Within r²SCAN+rVV10//rev-vdW-DF2, the reaction cyclo[C(CH2CH3)CH2CH2CH2CH]* → cyclo[C(CH2CH3)CH2CH2CHCH]* + H* on Si-terminated NiSi2(111) (remark: not checked against measurements) is found to have a reaction energy (each species adsorbed separately) of -0.02 eV.
the step SiI* + H* → HI* + Si* on the (321) facet of Mo was studied in rev-vdW-DF2 (remark: not checked against measurements), where its reaction energy (each species adsorbed separately) equals 0.20 eV.
Within optB88-vdW//r²SCAN+rVV10, the reaction N-H* + HfCp(NMe2)3 → N-Hf(C5H5)(NMe2)2* + HNMe2 (HfCp(NMe2)3 = (cyclopentadienyl)tris(dimethylamido)hafnium) at a full inhibitor layer of acetic acid (bound by AcOH + NH2* → C2H3O2* + NH3; 4.3 per nm²) on amorphous Si3N4 with 4.3 NH2 and 4.3 NH per nm² (1.16 nm² cell) (remark: not checked against measurements; its edge-sharing tetrahedra may be unusually reactive; one patch of a glass that a learned potential made; the slab has a lower form) is found to have a reaction energy (from the separated reactants to the separated products) of 0.25 eV.
*SiSiSi → *Si2 + *Si over Ru(10-15) was studied in r²SCAN+rVV10//rev-vdW-DF2 (remark: not checked against measurements; an adsorbate's atoms are at most weakly bonded to each other), where its reaction energy (each species adsorbed separately) equals -0.23 eV.
Within rev-vdW-DF2//r²SCAN+rVV10, the reaction O-H* + CoCp2 → O-Co(C5H5)* + CpH (CoCp2 = bis(cyclopentadienyl)cobalt) on amorphous SiO2 with 4.1 OH/nm² (1.45 nm² cell) (remark: not checked against measurements; its electronic state is in doubt; one patch of a glass that a learned potential made; other bonds change too; the slab has a lower form) is found to have a reaction energy (from the separated reactants to the separated products) of 1.03 eV and a desorption energy of the gaseous product of 1.53 eV.
the reaction Co(EtCp)* + O* → Co(cyclo[C(CHCH3)CHCHCHCH])* + OH* on Co(0001) was studied in r²SCAN+rVV10//rev-vdW-DF2 (remark: this method puts whole depositions too far uphill), where its reaction energy (each species adsorbed separately) equals 0.21 eV.
Within r²SCAN+rVV10//rev-vdW-DF2, the reaction AlH(CH3)2F* + TiF3* → Al(CH3)2F* + TiHF3* on Al-terminated Al3Ti(110) (remark: this method puts whole depositions too far uphill; may include the slab's own magnetism) is found to have a reaction energy (each species adsorbed separately) of -0.58 eV.
the reaction Ir(cod)(Cp)* + O* → Ir(Cp)* + cyclo[CH(O)CH2CH2CHCHCH2CH2CH]* on Ir(211) (cod: 1,5-cyclooctadiene) was studied in RPBE//rev-vdW-DF2 (remark: this method puts whole depositions too far uphill), where its reaction energy (each species adsorbed separately) equals -2.10 eV.
The reaction Al (second layer) + Si (top layer) → Al (top layer) + Si (second layer) (direct exchange between the top two layers; the two bonded atoms swap places directly, with no adatom or vacancy to help) on clean Si(001)-2×1, strained by +3.0% in its plane (2.51 nm² cell) was studied in RPBE//r²SCAN+rVV10 (remark: not checked against measurements; a bare dimer is flat rather than buckled in some state; on this stretched face a flat dimer may be lower), where its reaction energy equals -0.45 eV.
the reaction AlH(CH3)2Br* → AlH(CH3)2* + Br* on Al/Sc-terminated Al3Sc(111) was studied in rev-vdW-DF2 (remark: this method puts whole depositions too far uphill), where its reaction energy (each species adsorbed separately) equals -0.19 eV.
Within RPBE//r²SCAN+rVV10, the reaction Br* + H* → HBr(g) (recombinative desorption) at the two atoms of one dimer (Si-Br and Si-H) on otherwise passivated Si(001)-(2×1):Cl surface (2.36 nm² cell) (remark: not checked against measurements) is found to have a reaction energy (to the separated products) of 2.39 eV, a reaction energy (to the adsorbed products, before desorption) of 2.25 eV and a desorption energy of the gaseous product of 0.14 eV.
Within r²SCAN+rVV10//rev-vdW-DF2, the elementary step Rh(CO)* → Rh* + CO* on the Al/Rh-terminated RhAl(110) slab (remark: this method puts whole depositions too far uphill) is found to have a reaction energy (each species adsorbed separately) of 0.16 eV.